Simulation summary

Formula & Symmetry & Case & Theory & Remark & Result \\
\hline
Al$_{2}$SbAs & P$\bar{4}$m2 & substitutional F impurity at the Sb site (F$_\text{Sb}$), an ordered alloy & r2SCAN+rVV10 & - & QTAIM charge of the F atom with the defect in the +2 charge state -0.97 e; QTAIM charge of the F atom with the defect in the 0 charge state -1.00 e \\
8-formula-unit BaTiO$_{3}$ perovskite supercell with 1 Sr substituted for Ba and 1 Zr for Ti & - & one quasi-random cell, stress-free, space group R3m & LDA & not checked against measurements & computed VBM–CBM gap 2.28 eV \\
MoS$_{2}$ stacked AbA BcB CbC BcB AbA, 5 layers thick & - & sites lettered from the bottom, anions in capitals & rev-vdW-DF2 & not checked against measurements; this method probably binds layers somewhat too strongly & interlayer E$_{bind}$ (per interface) 22.72 meV Å⁻² \\
InGaZnO$_{4}$ (amorphous, surface OH: 6.9 nm⁻²) & - & band of the Ga-O stretch of OH bonded to Ga (one mode per cell) at the reacting site before the step O-AlCl2* + H2O → O-AlCl(OH)* + HCl (earlier: AlCl3 monomer binds at O-H and loses Cl as HCl), 1.2 nm² cell & GGA-PBEsol & not checked against measurements; one small patch, and a learned potential made the glass & IR band intensity per simulation cell (electric field along the surface normal) 5.7 km/mol \\
Mo(NH$_{2}$)$_{2}$F$_{4}$ + NH$_{3}$ → Mo(NH$_{2}$)$_{3}$F$_{3}$ + HF protolysis transition state in the gas phase & - & singlet path & ωB97X-D3(BJ) & - & length of the forming H–F bond 1.05 angstrom; Mayer bond order of the developing hydrogen–fluorine bond 0.66 \\
surface reaction AlH(Me-amd)(ads) → AlH(ads) + Me-amd(ads) on Al/Ru-terminated RuAl(110) & - & Me-amd: N,N'-dimethylacetamidinate & optB88-vdW//rev-vdW-DF2 & this method puts whole depositions too far uphill & reaction energy with each species adsorbed separately 0.72 eV \\
an O vacancy with added S near the interface of amorphous La2O3 on amorphous SiO2 & - & 1.8 Å into the amorphous La2O3 from interface 1 & HISS & one site in one model; the defect moves or rebonds away from this site; a lower structure may be missing; the passivant doesn't stay bonded at the defect; includes a wider rearrangement of the stack; an unsure charge correction; its depth differs with its charge; not checked against measurements & binding energy of S relative to a free S atom (positive if bound), Fermi level at the VBM of amorphous La$_{2}$O$_{3}$ 15.31 eV; sulfur binding energy (positive when bound, relative to the free atom) for a midgap Fermi level in amorphous La$_{2}$O$_{3}$ 4.61 eV \\
gaseous Nb(iPr)Cl4 & - & name: tetrachloro(isopropyl)niobium & B2GP-PLYP-D3(BJ)//ωB97X-D3(BJ) & not checked against measurements & first vertical ionization energy 9.69 eV; adiabatic ionization energy 8.35 eV; VEA 2.22 eV; adiabatic electron affinity 2.59 eV; anion vertical detachment energy 2.82 eV \\
luzonite Ga3AlAs4 & P-43m & interstitial O, an ordered alloy & r2SCAN with HSE06 band edges & a lower state may be missing & (0/2-) level relative to the valence band maximum 1.35 eV; (0/2-) level's depth below the conduction band minimum 0.32 eV \\
amorphous In-Ga-Zn oxide (In:Ga:Zn = 2:1:3) & - & Zn atom (neighbours O at 1.92, 1.98 and 2.01 Å; H at 1.75 Å; nearest metal Zn at 2.68 Å; 1.75 Å from the defect) at an O vacancy holding one H (charge -1; as H on metal; the missing O was bonded to 1 In and 3 Zn; nearest metals Zn at 2.0 Å, Zn at 2.2 Å, In at 2.2 Å, Zn at 2.4 Å and Zn at 3.2 Å) & HSE06 ΔSCF on r2SCAN geometries & not checked against measurements; a learned potential made the glass; it may ionize in a larger cell; metals trap two of the electrons, and in HSE06 such forms are almost never as stable as charge +1; without the cell's charged background, about 0.2 eV higher per unit of positive charge & Zn 2p chemical shift in binding energy, referenced to the average of all Zn sites in the defect-free film 0.00 eV \\
dimerized Si$_{0.5}$Ge$_{0.5}$(100)-(2×1) with all dimer atoms singly capped by hydrogen & - & etch step (*Ge)2(*SiH)Ge• + CF4(g) → (*Ge)2(*SiH)GeF + CF3(g) (the dangling bond taking F from CF4), 1.22 nm² cell & HSE06-D3(BJ)//r2SCAN+rVV10 with a ωB97M-V cluster correction & not checked against measurements; one random arrangement of the alloy & adsorption energy ΔE$_{ads}$ of the unreacted species (more negative = more strongly bound) -0.15 eV; relative energy of the separated products (separated reactants = 0) 0.82 eV; reaction energy ΔE$_{r}$ (free reactants to adsorbed products, desorption excluded) 0.64 eV; desorption energy E$_{des}$ of the volatile product 0.18 eV \\
I adsorbed on clean W(110), coverage 4.7 nm⁻² & - & removal of one surface atom as W(g), 0.85 nm² cell & r2SCAN+rVV10 & not checked against measurements; an upper bound & E$_{removal}$ (easiest site found, any ligands from the surface) 9.86 eV \\
(001) facet of monoclinic HfO$_{2}$ hydroxylated to 7.6 bridging OH sites per nm² & - & band of the antisymmetric Hf-O stretch of O bonded to three Hf (mixed with the skeletal bend at Hf bonded to three Cl and three O; the lower in wavenumber of 2 such; one mode per cell) at the reacting site before the step O-H* + O-HfCl3* → (O)2HfCl2* + HCl (earlier: HfCl4 binds at O-H and loses Cl as HCl; one surface proton had also moved), 1.1 nm² cell & GGA-PBEsol & - & bond length averaged over the stretching bonds 2.087 angstrom \\
gaseous Re(O)Me & - & name: methyloxorhenium & G0W0@ωB97X-D3(BJ)//ωB97X-D3(BJ) & not checked against measurements & E$_{B}$ of occupied level 7 (numbered from the HOMO, degenerate levels grouped) 13.3 eV; E$_{B}$ of occupied level 8 (numbered from the HOMO, degenerate levels grouped) 13.4 eV; E$_{B}$ of occupied level 9 (numbered from the HOMO, degenerate levels grouped) 13.9 eV; E$_{B}$ of occupied level 10 (numbered from the HOMO, degenerate levels grouped) 13.9 eV; E$_{B}$ of occupied level 11 (numbered from the HOMO, degenerate levels grouped) 14.8 eV; E$_{B}$ of occupied level 12 (numbered from the HOMO, degenerate levels grouped) 15.0 eV \\
dissociation of SiH$_{2}$Br* into SiHBr* and H* on the Si-terminated HfSi(210) surface (lattice parameters b < c < a) & - & - & rev-vdW-DF2 & - & length of the breaking Si-H bond in the transition state 2.01 angstrom; absolute value of the transition-state imaginary frequency, frozen slab 765 cm-1; q$_{ads}$(TS), net Bader charge -0.71 e; ZPE correction to E$_{a}$,fwd -0.07 eV \\
Re adatom on single-layer 1T-HfS$_{2}$ & - & - & transition-state theory on HSE06//r2SCAN+rVV10 & the same calculation in r2SCAN+rVV10 missed its lab check on barriers; the prefactor is assumed, and may be tenfold off & single-path hopping rate in the most favourable direction at 25 °C 1.3 s⁻¹; single-path hopping rate in the most favourable direction at 100 °C 560 s⁻¹; single-path hopping rate in the most favourable direction at 250 °C 630000 s⁻¹; single-path hopping rate in the most favourable direction at 400 °C 3.3e+07 s⁻¹ \\
a-InZnO (In:Zn = 1:2) & - & O atom (bonded to 1 In and 4 Zn; to 4 Zn without the defect; 2.82 Å from the defect) at an O vacancy (charge 0; the missing O was bonded to 2 In and 2 Zn; nearest metals Zn at 2.1 Å, Zn at 2.2 Å, In at 2.3 Å, In at 2.6 Å and Zn at 3.3 Å) & LAK on r2SCAN geometries & such values missed their lab check; a learned potential made the glass; the sign means little, as η is near 1 & NQCC C_Q for ¹⁷O 2.19 MHz \\
a free-standing (010) film of 6 cation layers cut from polar orthorhombic (Pca21) HfO2 & - & polar axis c, 2×1 cell, bare, doped with 1 Si for Hf per 53 Å² cell, dopants in the middle layers & one-shot HSE06 on r2SCAN+rVV10 orbitals and geometries & not checked against measurements; the k-mesh can miss a band edge & ionization potential, face with the higher vacuum level before doping 8.95 eV; ionization energy of the face with the lower pre-doping vacuum level 8.87 eV; electron affinity at the face with the higher vacuum level before doping 3.49 eV; EA of the face with the lower vacuum level before doping 3.40 eV; computed VBM–CBM gap (counting any surface states) 5.47 eV \\
near-interface H interstitial at coherently strained Al$_{0.25}$Ga$_{0.75}$As on GaAs(001) & - & 5.6 Å into the Al0.25Ga0.75As from interface 1, bonded to 1 As + 1 Ga at charge +1, bonded to 1 Al at charge -1 & TASK & one site in one model; its depth differs with its charge; the same calculation in HSE06 missed its lab check & effective electron correlation energy, U_eff, of the defect in charge state 0 -1.08 eV \\
gaseous Ir(CNMe) & - & name: (methyl isocyanide)iridium & G0W0@ωB97X-D3(BJ)//ωB97X-D3(BJ) & not checked against measurements & E$_{B}$ of occupied level 1 (numbered from the HOMO, degenerate levels grouped) 7.0 eV; E$_{B}$ of occupied level 2 (numbered from the HOMO, degenerate levels grouped) 7.5 eV; E$_{B}$ of occupied level 3 (numbered from the HOMO, degenerate levels grouped) 7.8 eV; E$_{B}$ of occupied level 4 (numbered from the HOMO, degenerate levels grouped) 8.0 eV; E$_{B}$ of occupied level 5 (numbered from the HOMO, degenerate levels grouped) 8.5 eV; E$_{B}$ of occupied level 6 (numbered from the HOMO, degenerate levels grouped) 12.7 eV \\
Si–Si oxidation reaction between the HO$_{2}$⁻ anion and the SiH(SiH$_{3}$)$_{2}$–SiH$_{3}$ molecular cluster model of silicon in water & - & no further explicit waters, etchant at 1 mol/L, multistep oxidation & r2SCAN-D4/SMD//B3LYP-D4 & this method missed its lab check; the change with temperature is unreliable; with so few waters the barrier may be far off & log10 k (Eyring, per bond, k in s⁻¹, 80 °C, 1 M etchant) 8.8 \\
gas-phase reaction SiH$_{3}$Br + H$_{2}$ → SiH$_{4}$ + HBr & - & - & ωB97X-D3(BJ) & - & ΔS$_{rxn}$ at 298 K and 1 bar 10.3 J/(mol K); ZPE correction to ΔH$_{rxn}$ 4.0 kJ mol⁻¹ \\
4H-SiC (0001) bearing a single OH on each uppermost Si atom & - & ordered monolayer of the silanetriol C10H7F17O3Si (O-H* + R-Si(OH)3 → O-Si(OH)2R* + H2O, R = 1H,1H,2H,2H-perfluorodecyl) & BEEF-vdW on rev-vdW-DF2 geometries & this kind of calculation missed its lab check; on the hexagonally stacked one of this polytype's two terraces; the silanes aren't cross-linked; at one density or more, the reference surface relaxed to a lower form & energetically most favorable coverage on a per-molecule basis (out of 2.44, 3.05 and 3.49) 2.44 molecules/nm² \\
wurtzite GaN & P63mc & In on Ga's site next to interstitial N, net spin 1 μB at charge +2 and 2 μB at charge +1 & HSE & the pair isn't bound at some charges & mass-weighted atomic displacement between the relaxed +2 and +1 charge states 2.33 amu^½ Å; largest shift in atomic position between the relaxed +2 and +1 charge states 0.18 angstrom \\
alpha-Al$_{2}$O$_{3}$ & R$\bar{3}$c & substitutional C impurity at the O site next to H at an interstitial site (C$_\text{O}$–H$_\text{i}$), net spin 0 μB at charge +1 and 1 μB at charge 0 & HSE & a lower electronic state was found; one vibration describes it poorly; from an extrapolated curve; such barriers missed their lab check, and real ones can be far lower & classical thermal barrier for electron capture from the 1D configuration-coordinate model, starting charge state +1 0.06 eV \\
Ti on the Al site at the 180° domain boundary on the (10$\bar{1}$0) plane in wurtzite AlN & - & the zigzag inversion boundary IDB*, charge +1, one defect per 185 Å² of wall, wall moving held flat & PBEsol on r2SCAN+rVV10 geometries & not checked against measurements; uncorrected for its images' field, which can attract the wall & energy barrier for the domain wall to step through the defect in the easier direction 5.157 eV; barrier to the wall stepping through the defect in the less favorable direction 5.187 eV; overall migration barrier of the domain wall past the defect in the easier direction 5.666 eV; maximum cumulative energy rise as the domain wall passes the defect, harder direction 5.666 eV \\
a-InZnO (In:Zn = 2:1) & - & O atom (bonded to 3 In and 1 Zn at 2.06 to 2.30 Å), defect-free, quenched sample 6 & r2SCAN with semicore states & such values missed their lab check; a learned potential made the glass & NQCC C_Q for ¹⁷O 1.46 MHz \\
bond cleavage in SiH$_{2}$I$_{2}$* yielding SiHI$_{2}$* and H* on the Co/Si-terminated (100) facet of CoSi decorated with Si adatoms at 13.7 nm⁻² & - & 1.17 nm² cell & optB88-vdW//rev-vdW-DF2 & not checked against measurements & reaction energy with each species adsorbed separately -1.07 eV \\
ZrSiO$_{4}$ & I4$_{1}$/amd & substitutional N impurity at the O site next to an O monovacancy (N$_\text{O}$–V$_\text{O}$), charge 0, spin 1/2, about Cs symmetry, nucleus: Zr with 7 O at 2.06 to 2.24 Å, 3.76 Å from the atom with the most spin & r2SCAN on HSE06 geometries & this charge is never the stable one; the isotropic part lacks core polarization; in a test radical the isotropic part was over 25% off the all-electron value & anisotropic component (A∥ − A$_{iso}$)/2 of the ⁹¹Zr hyperfine tensor -6.58 MHz \\
gaseous ZrMe2 & - & name: dimethylzirconium & G0W0@ωB97X-D3(BJ)//ωB97X-D3(BJ) & not checked against measurements; a ground state's spin is unsure & E$_{B}$ of occupied level 7 (numbered from the HOMO, degenerate levels grouped) 35.4 eV; E$_{B}$ of occupied level 8 (numbered from the HOMO, degenerate levels grouped) 36.4 eV \\
N$_{2}$O* → N$_{2}$* + O* on Ir(111) at an hfac precoverage of 1.9 nm⁻² & - & 1.61 nm² cell, hfac: hexafluoroacetylacetonate & RPBE//rev-vdW-DF2 & the top lies below the separated reactants or products & activation barrier for the back reaction starting from separately adsorbed products 2.14 eV; E$_{a}$,app (from the gas-phase reactant) 0.62 eV \\
α-cristobalite SiO2(101) with 4.9 single silanols per nm² & - & Zn atom (in CH2Zn; bonded to C, and to O of the surface) of the adsorbed product of the step O-ZnMe* + H → O-Zn(CH2)* + H2 (earlier: ZnMe2 binds at O-H and loses Me as CH4), coverage 0.61 per nm² & r2SCAN+rVV10 & the product may have lower forms & bonded Zn–C distance 1.87 angstrom; distance from adsorbate Zn to the bonded surface O atom 1.82 angstrom; height h above the top non-H atom of the adsorbate-free slab 0.9 angstrom \\